DFT-PBEsol run on Sb_5 supported on Si(100)(2×1)-H, two H per dimer (one on each dimer atom), most stable configuration found, no reaction with the surface (remark: the same calculation in r2SCAN+rVV10 missed its lab check; rests on an intact structure that is metastable against reacting with the surface) finished: binding energy per atom relative to isolated adatoms (positive = bound) = 1.67 eV, detachment energy of one atom to an isolated adatom = 1.15 eV, fragmentation energy, N → 3 + 2 atoms, both fragments adsorbed = 2.44 eV
RPBE run on a 5-atom Mn cluster on Ta(110), lowest form found, unreacted with the surface (remark: the same calculation in r2SCAN+rVV10 missed its lab check; its magnetic state differs between methods) finished: binding energy per atom relative to isolated adatoms (positive = bound) = 0.11 eV, detachment energy of one atom to an isolated adatom = 0.16 eV, per-atom atomisation energy of the adsorbed cluster into gas-phase atoms, leaving the clean slab = 3.12 eV, fragmentation energy, N → 3 + 2 atoms, both fragments adsorbed = 0.23 eV
r²SCAN+rVV10 run on 2-atom rhenium cluster supported on β-Si3N4(10-10) bearing 4.5 NH2 and 4.5 NH per square nanometre, most stable configuration found, no reaction with the surface (remark: this method missed its lab check; may include a change of the surface itself; the flat form isn't level) finished: binding energy per atom relative to isolated adatoms (positive = bound) = 2.01 eV, detachment energy of one atom to an isolated adatom = 4.02 eV, E_f/atom, referenced to the bulk metal = 5.19 eV, per-atom atomisation energy of the adsorbed cluster into gas-phase atoms, leaving the clean slab = 2.77 eV
DFT-PBEsol run on 6-atom manganese nucleus on the clean GaAs(110) surface, most stable configuration found, no reaction with the surface (remark: the same calculation in r2SCAN+rVV10 missed its lab check; a larger cell may hold a lower, longer shape; rests on an intact structure that is metastable against reacting with the surface; its magnetic state differs between methods; the flat form isn't level) finished: binding energy per atom relative to isolated adatoms (positive = bound) = 0.39 eV, per-atom atomisation energy of the adsorbed cluster into gas-phase atoms, leaving the clean slab = 2.98 eV, fragmentation energy, N → 3 + 3 atoms, both fragments adsorbed = 0.14 eV
rev-vdW-DF2 run on Ru_2 on single-layer MoTe2, most stable configuration found, no reaction with the surface (remark: the same calculation in r2SCAN+rVV10 missed its lab check; an atom lies within the surface; includes the cost of raising sunken adatoms to the surface; rests on an intact structure that is metastable against reacting with the surface; a cluster changed between flat and heaped in this method; the flat form isn't level) finished: binding energy per atom relative to isolated adatoms (positive = bound) = -1.25 eV, detachment energy of one atom to an isolated adatom = -2.51 eV
r²SCAN+rVV10 run on a 5-atom Mn cluster on bare GaN(10-10), lowest form found, unreacted with the surface (remark: this method missed its lab check; the intact adatom is only metastable) finished: binding energy per atom relative to isolated adatoms (positive = bound) = 0.41 eV, detachment energy of one atom to an isolated adatom = 1.05 eV
DFT-PBEsol run on 4-atom palladium nucleus on the clean ZrN(100) surface, most stable configuration found, no reaction with the surface (remark: the same calculation in r2SCAN+rVV10 missed its lab check; a cluster changed between flat and heaped in this method; the flat form isn't level) finished: binding energy per atom relative to isolated adatoms (positive = bound) = 0.55 eV, detachment energy of one atom to an isolated adatom = 1.00 eV, E_f/atom, referenced to the bulk metal = 0.56 eV, per-atom atomisation energy of the adsorbed cluster into gas-phase atoms, leaving the clean slab = 3.89 eV, fragmentation energy, N → 2 + 2 atoms, both fragments adsorbed = 0.79 eV
RPBE run on 3-atom indium nucleus on the clean TaC(100) surface, most stable configuration found, no reaction with the surface (remark: the same calculation in r2SCAN+rVV10 missed its lab check) finished: binding energy per atom relative to isolated adatoms (positive = bound) = 0.27 eV, detachment energy of one atom to an isolated adatom = 0.32 eV, per-atom atomisation energy of the adsorbed cluster into gas-phase atoms, leaving the clean slab = 1.96 eV
DFT-PBEsol run on Ru3 cluster adsorbed on the clean (001) surface of monoclinic WO3, most stable configuration found, no reaction with the surface (remark: the same calculation in r2SCAN+rVV10 missed its lab check) finished: binding energy per atom relative to isolated adatoms (positive = bound) = 0.52 eV, E_f/atom, referenced to the bulk metal = 2.86 eV, per-atom atomisation energy of the adsorbed cluster into gas-phase atoms, leaving the clean slab = 4.91 eV
rev-vdW-DF2 run on a 3-atom Mn cluster on bare wurtzite ZnO(10-10), lowest form found, unreacted with the surface (remark: the same calculation in r2SCAN+rVV10 missed its lab check; the intact adatom is only metastable; rests on an intact structure that is metastable against reacting with the surface) finished: binding energy per atom relative to isolated adatoms (positive = bound) = 0.00 eV, detachment energy of one atom to an isolated adatom = -0.34 eV
r²SCAN+rVV10 run on a 4-atom Zn cluster on Cu(100), lowest form found, unreacted with the surface (remark: this method missed its lab check; a larger cell may hold a lower, longer shape) finished: binding energy per atom relative to isolated adatoms (positive = bound) = 0.12 eV, detachment energy of one atom to an isolated adatom = 0.14 eV, E_f/atom, referenced to the bulk metal = -0.15 eV, per-atom atomisation energy of the adsorbed cluster into gas-phase atoms, leaving the clean slab = 1.84 eV, fragmentation energy, N → 2 + 2 atoms, both fragments adsorbed = 0.15 eV
RPBE run on Ni_n (n = 3) on O-precovered Mo(110) (½ ML O in threefold hollows, 2×1 periodicity), lowest-energy motif found, surface reactions not excluded (remark: the same calculation in r2SCAN+rVV10 missed its lab check; it reacts with the surface, and a lower structure may well be missing) finished: binding energy per atom relative to isolated adatoms (positive = bound) = 0.27 eV, E_f/atom, referenced to the bulk metal = 0.70 eV, per-atom atomisation energy of the adsorbed cluster into gas-phase atoms, leaving the clean slab = 3.44 eV
RPBE run on 2-atom Zn cluster on bare distorted cubic TaN(100), most stable configuration found, no reaction with the surface (remark: the same calculation in r2SCAN+rVV10 missed its lab check; a soft, vacancy-free slab, unlike the real crystal) finished: binding energy per atom relative to isolated adatoms (positive = bound) = 0.11 eV, detachment energy of one atom to an isolated adatom = 0.21 eV, E_f/atom, referenced to the bulk metal = 0.48 eV, per-atom atomisation energy of the adsorbed cluster into gas-phase atoms, leaving the clean slab = 0.26 eV
HSE06+D3(BJ)//r²SCAN+rVV10 run on Ti_2 on single-layer MoS2, most stable configuration found, no reaction with the surface (remark: the same calculation in r2SCAN+rVV10 missed its lab check; the intact adatom is only metastable; rests on an intact structure that is metastable against reacting with the surface) finished: binding energy per atom relative to isolated adatoms (positive = bound) = 0.44 eV, detachment energy of one atom to an isolated adatom = 0.87 eV
r²SCAN+rVV10 run on a 2-atom Nb cluster on Ag(111), lowest form found, unreacted with the surface (remark: this method missed its lab check) finished: binding energy per atom relative to isolated adatoms (positive = bound) = 1.43 eV, detachment energy of one atom to an isolated adatom = 2.86 eV, E_f/atom, referenced to the bulk metal = 2.77 eV, per-atom atomisation energy of the adsorbed cluster into gas-phase atoms, leaving the clean slab = 3.99 eV
rev-vdW-DF2 run on 2-atom magnesium nucleus on the clean InP(110) surface, most stable configuration found, no reaction with the surface (remark: the same calculation in r2SCAN+rVV10 missed its lab check; the intact adatom is only metastable; the flat form isn't level) finished: binding energy per atom relative to isolated adatoms (positive = bound) = -0.21 eV, detachment energy of one atom to an isolated adatom = -0.43 eV